We ran LDA on a (100) slab of SrMgPd (~8 Å thick, outermost Pd replaced by Ni) and found that its average DOS within approximately ±0.2 eV of the Fermi level is 0.452 states/eV per atom.

When Hf₂MoSi₂ (P4/mbm, No. 127) is calculated with OFR2, the theoretical energy gap is 0.00 eV.

We ran r²SCAN on gadolinium(III) sulfide(001) (Pnma, No. 62) (7.5 Å thick film) and found that its net spin moment is 2.80 Bohr magnetons per atom.

We ran HSE on Al₄PAs₃(112̄0) (P3m1, No. 156) (7.9 Å thick film) and found that its valence band maximum below the vacuum level is 6.09 eV.

We ran r²SCAN on NbMo5 (C2/m) and found that its minimum nearest-neighbour distance is 2.730 Å.

We ran optPBE-vdW on a neutral copper-on-zirconium antisite in ZrCu₄Zn (F4̄3m, No. 216) (24-atom host supercell) and found that its average DOS within approximately ±0.4 eV of the Fermi level is 0.476 states/eV per atom.

We ran SevenNet-l3i5+D3(BJ) (machine-learned potential) on RbCl₂(100) (I4/mmm, No. 139) (9.0 Å thick film) and found that its surface energy γ is 0.29 J m⁻².

We ran GGA-PBEsol on Li₂YO₆I(112̄0) (R3̄, No. 148) (5.1 Å thick film) and found that its theoretical direct gap Eg,dir is 1.289 eV.

When BaPd₄Ge₄(001) (I4/m, No. 87) (9.5 Å thick film) is calculated with WC (remark: doubtful: it includes the strain energy of another functional's geometry), the surface energy γ is 0.79 J m⁻².

We ran r²SCAN on a neutral Ni-on-Cu antisite (site 2 of 2) in Ti2IrNiCu2Al2 (P-4m2) (32-atom cell, from the pure elements) and found that its E_f is -0.45 eV.

We ran HSE on boron replacing carbon in Sc₂C₃N₆ (R3̄c, No. 167) (1/12 substitution) and found that its theoretical width of the largest electronic gap close to EF is 3.292 eV, its theoretical energy of the lowest unoccupied state relative to the highest occupied state is 1.299 eV, its cell spin magnetic moment is 1 Bohr magnetons and its maximum spin magnetic moment on a single atom is 0.256 Bohr magnetons.

We ran HSE on rhombohedral barium cerium oxide (R3̄c, No. 167) and found that its theoretical energy gap is 4.13 eV. When BaCeO3 (Pnma) is measured, the optical gap is 3.1 eV (powder, onset of absorption edge, air-annealed, optical transmission).

When a neutral tin vacancy (next to 6 S) in a sheet of Sn₂PtS₅Se (27-atom host supercell) is calculated with r²SCAN (remark: doubtful), the valence band maximum below the vacuum level is 5.56 eV.

We ran HISS on Ca₂Ge₃O₈(110) (C2/m, No. 12) (5.1 Å thick film) (remark: doubtful: it includes the strain energy of another functional's geometry) and found that its surface energy γ is 0.85 J m⁻².

When Ag₃AuSe₂(101̄0) (R32, No. 155) (6.3 Å thick film) is calculated with r²SCAN (remark: doubtful: it includes the strain energy of another functional's geometry), the surface energy γ is 0.26 J m⁻².

When a neutral N interstitial in Nb3Rh7 (P-1) (30-atom cell, Nb-rich) is calculated with r²SCAN, the E_f is -0.20 eV.

We ran LAK on W₂AlInO₈ (Pmmm, No. 47) and found that its theoretical energy gap is 0.00 eV.

When Se substituting for S (site 1 of 2) in Zr6B2CS3 (P-1) (1 in 9) is calculated with r²SCAN, the a-axis lattice constant is 3.508 Å, the lattice parameter b is 7.337 Å, the unit-cell edge length c is 8.140 Å, the average distance from the dopant site to its 6 nearest neighbors is 2.756 Å and the lattice volume change on a per-atom basis is 0.795 %.

When a neutral tin-on-sulfur antisite (next to 1 Sn and 2 Zr) in SnZr₂MoS₈ (C2/m, No. 12) (24-atom host supercell) is calculated with GFN1-xTB (tight binding), the average DOS within approximately ±0.4 eV of the Fermi level is 0.531 states/eV per atom.

When a neutral C-on-Mo antisite in Ta2MoSi2C5 (P3m1) (40-atom cell, from the pure elements) is calculated with GGA-PBEsol, the E_f is 2.20 eV.

We ran r²SCAN on platinum replacing cobalt in Heusler FeCo₂Ge (1/16 substitution) (remark: doubtful: the average over energy may be far from the value at the Fermi level itself, and can even change the other way) and found that its average DOS within approximately ±0.4 eV of the Fermi level is 0.392 states/eV per atom and its degree of spin polarisation around EF is -25.43 %.

We ran GGA-PBEsol on Nb₄AgSnC₂(112̄0) (P6̄m2, No. 187) (7.9 Å thick film) and found that its work function φ is 3.80 eV.

We ran r²SCAN on Ge₃Te₄(110) (C2/m, No. 12) (11.4 Å thick film) and found that its surface energy γ is 0.16 J m⁻².

When Ru₂Pt₃(101̄1) (R3̄m, No. 166) (4.7 Å thick film) is calculated with v2-sregTM, the average DOS within approximately ±0.2 eV of the Fermi level is 1.524 states/eV per atom.

We ran r2SCAN+SOC on Ca4Sb2N (I4/mmm) and found that its theoretical energy gap is 0.00 eV.

We ran r²SCAN on Mg₄YAu₅ (P4/mmm, No. 123) and found that its average DOS within approximately ±0.4 eV of the Fermi level is 0.346 states/eV per atom.

We ran r2SCAN+D3(BJ)+SOC on the (001) surface of KZrF5 (Immm) (13.7 Å film) (remark: doubtful: it includes the strain energy of another functional's geometry) and found that its surface energy γ is 0.22 J m⁻².

We ran SevenNet-l3i5+D3(BJ) (machine-learned potential) on InGa₃Al₂Te₆ (Cm, No. 8) and found that its compression modulus is 25 GPa.

When Sn₃Si₂ (Imma, No. 74) is calculated with GGA-PBEsol, the mean atomic volume is 28.2 Å3/atom.

We ran r2SCAN+SOC on strontium replacing calcium in BaCa (R3̄m, No. 166) (1/16 substitution) and found that its average DOS within approximately ±0.4 eV of the Fermi level is 1.403 states/eV per atom.

When caesium tribromide(010) (Pnma, No. 62) (13.1 Å thick film) is calculated with WC (remark: doubtful: it includes the strain energy of another functional's geometry), the surface energy γ is 0.06 J m⁻².

When Ba4Ag4ZnCoO4Se4 (Cmmm) is calculated with r²SCAN, the E_f is -1.54 eV/atom.